We ran rev-vdW-DF2 with HSE06 band edges on a Sc atom occupying a Ge lattice site in ordered Ge0.25Si0.75 in No. 115 (atomically ordered alloy, each species in equilibrium with its pure elemental phase) (remark: not checked against measurements) and found that its formation energy ΔE_f with the Fermi level at the center of the bandgap is 2.08 eV and its equilibrium charge state for a mid-gap Fermi level is -1 e.
We ran HSE06 on Sn on Y's site in orthorhombic YF3 in Pnma (with the pure elements as reservoirs) (remark: a hybrid suits this metal reservoir poorly; not checked against measurements) and found that its formation energy ΔE_f with the Fermi level at the center of the bandgap is 8.48 eV, its equilibrium charge state for a mid-gap Fermi level is -1 e, its formation energy E_f of the defect with charge +1 for a Fermi level at the top of the valence band is 3.76 eV, its formation energy E_f of the defect with charge -1 for a Fermi level at the top of the valence band is 13.61 eV, its formation energy E_f of the defect with charge -2 for a Fermi level at the top of the valence band is 22.80 eV and its formation energy E_f of the defect with charge -3 for a Fermi level at the top of the valence band is 32.39 eV.
When an As atom occupying a Sn lattice site in rutile tin(IV) oxide in No. 136 (using elemental reference phases for the atomic chemical potentials) is calculated with HSE06 (remark: not checked against measurements), the formation energy ΔE_f with the Fermi level at the center of the bandgap is 1.38 eV, the equilibrium charge state for a mid-gap Fermi level is 1 e and the formation energy E_f of the defect with charge +1 for a Fermi level at the top of the valence band is -0.05 eV.
When Al on Sb's site in rhombohedral Sb2Te3 in R-3m (with the pure elements as reservoirs) is calculated with rev-vdW-DF2 with HSE06 band edges (remark: an unsure finite-size correction; not checked against measurements), the formation energy ΔE_f with the Fermi level at the center of the bandgap is -0.57 eV and the equilibrium charge state for a mid-gap Fermi level is 0.00 e.
We ran HSE06 on P on Si's site in Si2ON2 in Cmc21 (with the pure elements as reservoirs) (remark: not checked against measurements) and found that its formation energy ΔE_f with the Fermi level at the center of the bandgap is 2.93 eV, its equilibrium charge state for a mid-gap Fermi level is 1 e, its formation energy E_f of the defect with charge +1 for a Fermi level at the top of the valence band is -0.36 eV and its formation energy E_f of the defect with charge -1 for a Fermi level at the top of the valence band is 9.01 eV.
We ran r²SCAN with HSE06 band edges on As on O's site in anatase TiO2 in I41/amd (with the pure elements as reservoirs) (remark: an unsure finite-size correction; not checked against measurements) and found that its formation energy ΔE_f with the Fermi level at the center of the bandgap is -0.09 eV and its equilibrium charge state for a mid-gap Fermi level is 7 e.
We ran rev-vdW-DF2 with HSE06 band edges on a Mg atom occupying a Si lattice site in 4H-carborundum (substitutional 2a site bonded to 4 C, mean bond length at the site 1.88 Å, atoms exchanged with the pure elemental phases) (remark: a lower state may be missing; not checked against measurements) and found that its formation energy ΔE_f with the Fermi level at the center of the bandgap is 3.58 eV and its equilibrium charge state for a mid-gap Fermi level is -2 e.
When interstitial Pd in diamond-cubic Ge in Fd-3m (with the pure elements as reservoirs) is calculated with r²SCAN with HSE06 band edges (remark: an unsure finite-size correction; a lower state may be missing; not checked against measurements), the formation energy ΔE_f with the Fermi level at the center of the bandgap is 1.19 eV and the equilibrium charge state for a mid-gap Fermi level is 0.00 e.
When a P atom occupying an O lattice site in cuprite red copper oxide (using elemental reference phases for the atomic chemical potentials) is calculated with HSE06 (remark: not checked against measurements), the formation energy ΔE_f with the Fermi level at the center of the bandgap is 2.63 eV, the equilibrium charge state for a mid-gap Fermi level is -1 e, the formation energy E_f of the defect with charge 0 for a Fermi level at the top of the valence band is 2.95 eV and the formation energy E_f of the defect with charge -1 for a Fermi level at the top of the valence band is 3.65 eV.
We ran rev-vdW-DF2 with HSE06 band edges on Al on Si's site in HfSiO4 in I41/amd (with the pure elements as reservoirs) (remark: not checked against measurements) and found that its formation energy ΔE_f with the Fermi level at the center of the bandgap is 0.32 eV and its equilibrium charge state for a mid-gap Fermi level is -1 e.
When a Si atom occupying a Hf lattice site in monoclinic hafnium(IV) oxide (using elemental reference phases for the atomic chemical potentials) is calculated with rev-vdW-DF2 with HSE06 band edges (remark: not checked against measurements), the formation energy ΔE_f with the Fermi level at the center of the bandgap is 4.68 eV and the equilibrium charge state for a mid-gap Fermi level is 0.00 e.
When interstitial C in GeAsSe in Pnna (in the growth that favours it most, with chemical potentials relative to the elements of 0 eV for C) is calculated with r²SCAN+rVV10 with HSE06 band edges (remark: a lower state may be missing; not checked against measurements), the formation energy ΔE_f with the Fermi level at the center of the bandgap is 3.27 eV.
When interstitial Co in tetragonal PbTiO3 in P4mm (with the pure elements as reservoirs) is calculated with HSE06 (remark: a lower state may be missing; a hybrid suits this metal reservoir poorly; not checked against measurements), the formation energy ΔE_f with the Fermi level at the center of the bandgap is 0.48 eV, the equilibrium charge state for a mid-gap Fermi level is 2 e, the formation energy E_f of the defect with charge +3 for a Fermi level at the top of the valence band is -3.45 eV, the formation energy E_f of the defect with charge +2 for a Fermi level at the top of the valence band is -2.67 eV and the formation energy E_f of the defect with charge +1 for a Fermi level at the top of the valence band is -0.59 eV.
We ran HSE06 on a Cr atom occupying a Cd lattice site in wurtzite cadmium monosulfide in No. 186 (using elemental reference phases for the atomic chemical potentials) (remark: a hybrid suits this metal reservoir poorly; not checked against measurements) and found that its formation energy ΔE_f with the Fermi level at the center of the bandgap is 0.13 eV, its equilibrium charge state for a mid-gap Fermi level is 0.00 e, its formation energy E_f of the defect with charge +2 for a Fermi level at the top of the valence band is -0.73 eV, its formation energy E_f of the defect with charge +1 for a Fermi level at the top of the valence band is -0.70 eV and its formation energy E_f of the defect with charge 0 for a Fermi level at the top of the valence band is 0.13 eV.
When a B atom occupying a Ga lattice site in IGZO in No. 160 (using elemental reference phases for the atomic chemical potentials) is calculated with rev-vdW-DF2 with HSE06 band edges (remark: not checked against measurements), the formation energy ΔE_f with the Fermi level at the center of the bandgap is 0.29 eV and the equilibrium charge state for a mid-gap Fermi level is 0.00 e.
When a Cr atom occupying a Ga lattice site in zinc-blende gallium monoarsenide in No. 216 (using elemental reference phases for the atomic chemical potentials) is calculated with r²SCAN with HSE06 band edges (remark: not checked against measurements), the formation energy ΔE_f with the Fermi level at the center of the bandgap is 1.53 eV and the equilibrium charge state for a mid-gap Fermi level is 0.00 e.